Computed values

Hf1 Sb1 Se4 (space group C2/m, no. 12) by rVV10 → ΔEf -0.7 eV atom⁻¹